Simulation summary

formula; space group; system; method; calculated band gap [eV]
ZnCdC2N4; R-3m; 1 + 1 superlattice; HSE03; 3.28